Within PBE, ordered Ge0.625Sn0.375 [P3m1] (-2.4% axial strain in the [0001] direction) is found to have a theoretical band-gap energy of 0.0 eV.